DFT results

O vacancy with added N near the amorphous Al2O3/amorphous InGaZn4O7 interface, 0.1 Å into the amorphous Al2O3 from interface 1 by HSE (remark: one site in one model) → net spin moment of the cell at charge +1 0.00 μ_B, closest-neighbor bond length of the N atom, to O, charge state +1 1.537 Å, q_IAO(N), charge state +1 -0.82 e
an O vacancy near the interface of amorphous ZrO2 on amorphous Al2O3, 0.9 Å into the amorphous Al2O3 from interface 1, at a site bonded to 2 Al + 1 Zr by HSE (remark: one site in one model) → net spin moment of the cell at charge +1 1 μ_B, shortest Al-Zr distance across the vacancy in charge state +1 3.60 Å, Hirshfeld spin population of the most spin-polarized atom, Al, charge state +1 0.52 μ_B
Cr on W's site beside a vacancy of S in free-standing monolayer 2H-WS2 by HSE (remark: may be a broken-symmetry spin state; such sites, shapes and spins missed their lab check) → total spin moment, charge state -1 1 μ_B
La on Pt's site in free-standing monolayer 1T-PtSe2 by HSE (remark: such sites, shapes and spins missed their lab check) → total spin moment, charge state -1 0.0 μ_B, minimum La–Se distance for defect charge -1 2.95 Å, Bader net charge on lanthanum in charge state -1 1.86 e
a Ga vacancy near the interface of pseudomorphic Al0.5Ga0.5N on GaN(0001), 6.0 Å into the Al0.5Ga0.5N from interface 2, the N face, (000-1), of GaN against Al0.5Ga0.5N, at a site bonded to 4 N by HSE (remark: one site in one model; the defect moves or rebonds away from this site) → net spin moment of the cell at charge +4 1 μ_B, minimum nitrogen–nitrogen separation across the vacancy in the +4 charge state 1.26 Å, Hirshfeld spin population of the most spin-polarized atom, N, charge state +4 0.74 μ_B
Ge_S in free-standing monolayer 1T-SnS2 by HSE (remark: the same atoms are lower as another defect; such sites, shapes and spins missed their lab check) → total spin moment, charge state +2 0.0 μ_B, minimum Ge–S distance for defect charge +2 2.31 Å, Bader net charge on germanium in charge state +2 0.60 e, total spin moment, charge state +1 1 μ_B, minimum Ge–S distance for defect charge +1 2.33 Å, Bader net charge on germanium in charge state +1 0.65 e
additional molybdenum atom in an amorphous Si-rich SiN:H matrix with 13 atomic percent hydrogen, charge +4, mean over cells' lowest sites by r²SCAN (remark: the glass is a bond-switching model; charge or spin leaves the guest in some cells) → net spin moment 1 μ_B
V_S–O_S vacancy–substitution complex, coplanar, in isolated monolayer 2H-MoS2 by HSE (remark: may be a broken-symmetry spin state; such sites, shapes and spins missed their lab check) → total spin moment, charge state -1 1 μ_B
Cd-for-Ga substitution in a freestanding monolayer of GaSe by HSE (remark: such sites, shapes and spins missed their lab check) → total spin moment, charge state -1 0.0 μ_B, minimum Cd–Ga distance for defect charge -1 2.56 Å, Bader net charge on cadmium in charge state -1 0.52 e
interstitial H near the interface of amorphous HfO2 on amorphous In3GaZn2O8, 0.2 Å into the amorphous HfO2 from interface 1, bonded to 1 O at charge +1, bonded to 1 In + 1 Zn at charge -1 by HSE (remark: one site in one model) → net spin moment of the cell at charge -1 0.00 μ_B, closest-neighbor bond length of the H atom, to Zn, charge state -1 1.747 Å, q_IAO(H), charge state -1 -0.33 e
O vacancy with 2 of its neighboring O swapped for 2 N, near the a-HfO2/a-InGaZn4O7 interface, 0.2 Å into the amorphous HfO2 from interface 1 by HSE (remark: one site in one model; the defect moves or rebonds away from this site) → net spin moment of the cell at charge +3 1 μ_B, Hirshfeld spin population of the most spin-polarized atom, N, charge state +3 0.44 μ_B
interstitial H near the interface of Al2O3 on As-terminated In0.5Ga0.5As(001), 1.6 Å into the In0.5Ga0.5As from interface 2, the lower As-terminated (001) face of In0.5Ga0.5As against Al2O3, bonded to 1 As at charge +1, bonded to 1 As at charge -1 by HSE (remark: one site in one model) → net spin moment of the cell at charge 0 1 μ_B, closest-neighbor bond length of the H atom, to As, charge state 0 1.512 Å, q_IAO(H), charge state 0 0.01 e, Hirshfeld spin population of the most spin-polarized atom, Al, charge state 0 0.19 μ_B
free-standing 2H-MoTe2 monolayer with Au at the Te site by HSE (remark: such sites, shapes and spins missed their lab check) → total spin moment, charge state -1 2 μ_B, minimum Au–Mo distance for defect charge -1 2.74 Å, Bader net charge on gold in charge state -1 -0.44 e
Ga dangling bond (backed by three N) with added F near the interface of SiO2 on the polar faces of Al0.25Ga0.75N, 0.5 Å into the Al0.25Ga0.75N from interface 1, the metal face, (0001), of Al0.25Ga0.75N against SiO2 by HSE (remark: one site in one model; the passivant doesn't stay bonded at the defect; the defect moves or rebonds away from this site) → net spin moment of the cell at charge 0 0.00 μ_B, closest-neighbor bond length of the F atom, to Al, charge state 0 1.67 Å, q_IAO(F), charge state 0 -0.57 e
Si dangling-bond center (•Si≡N3) with its Si replaced by Sb near the interface between SiO2 and the underlying Si3N4, 6.8 Å into the amorphous Si3N4 from interface 1 by HSE (remark: one site in one model) → net spin moment of the cell at charge +1 1 μ_B, closest-neighbor bond length of the Sb atom, to N, charge state +1 2.001 Å, q_IAO(Sb), charge state +1 1.47 e, Hirshfeld spin population of the most spin-polarized atom, Sb, charge state +1 0.31 μ_B
near-interface N dangling bond back-bonded to two Ga and one Al for Si3N4 on polar Al0.25Ga0.75N faces, 1.0 Å into the Al0.25Ga0.75N from interface 2, the N face, (000-1), of Al0.25Ga0.75N against Si3N4 by HSE (remark: one site in one model; the defect moves or rebonds away from this site) → net spin moment of the cell at charge +1 0.00 μ_B, closest-neighbor bond length of the N atom, to Si, charge state +1 1.777 Å, q_IAO(N), charge state +1 -0.95 e